Within r2SCAN+D3(BJ), CBrN (space group I4mm) is found to have a lowest optical-branch frequency at the BZ center (negative for an imaginary mode) of 126.0 cm^-1.
Ba2CdO3 (space group Pnma) was studied in r2SCAN meta-GGA, where its cell volume per atom equals 18.2 Å³/atom.
Ba2TaPbO6 (space group P4/mmm) was studied in LAK, where its DOS near EF (about ±0.2 eV) equals 0.077 states/eV per atom.
Pb3HgTe4 (space group P4/mmm) (P = 6 GPa) was studied in r2SCAN meta-GGA, where its power reflection coefficient at 589 nm equals 63.16 %, its extinction coefficient k at 589 nm equals 4.308, its refractive index n (λ = 193 nm) equals 1.267 and its extinction coefficient k at 193 nm equals 1.458.
As measured, unstrained Ta0.5Hf0.5C (alloy, rock salt, Fm-3m) has a density of 13.6 g/cm³ (X-ray diffraction). Within r2SCAN meta-GGA, HfTaC2 (space group R-3m) ((10-10) biaxial strain, ε = -3%) is found to have a length of lattice vector a of 3.226 Å, a unit-cell edge length c of 15.30 Å, a volumetric mass density of 14.20 g cm⁻³, an avg. NN distance rNN of 2.212 Å, a smallest first-neighbour distance of hafnium of 2.250 Å and a longest Hf bond length in the first coordination shell of 2.290 Å.
NaGaBi (space group C2/m) was studied in DFT (PBEsol), where its lowest optical-branch frequency at the BZ center (negative for an imaginary mode) equals 46.29 cm^-1.
Nb5W2 (space group R-3m) was studied in DFT (PBEsol), where its cell volume per atom equals 16.9 Å³/atom.
Within r2SCAN meta-GGA, Ru7Pt (space group Fmm2) (uniaxial strain ε = -2% along [010]) is found to have a DOS near EF (about ±0.2 eV) of 0.830 states/eV per atom, a strain-induced change in total energy of 10.66 meV per atom and an axial stress under uniaxial loading (tensile positive) of -12.14 GPa.
NaHgS (space group C2/m) was studied in HSE06 hybrid DFT (remark: doubtful), where its conduction-band effective mass equals 0.29 m_e.
Within revTPSS, RbKSc2As2O (space group I4mm) is found to have a calculated E_gap of 0.00 eV.
Within SCAN, tetragonal PbBi2Ta2O9 is found to have a hole conductivity effective mass (directional harmonic mean) of 0.827 m_e and an optical transition energy (median) of 6.394 eV.
Within HSE06 hybrid DFT, AgPd2Zn (space group Fm-3m) (started as I4/mmm) is found to have an energy per atom referenced to the Fm-3m structure of -1.03 meV per atom and a Poisson's ratio (Hill) of 0.392.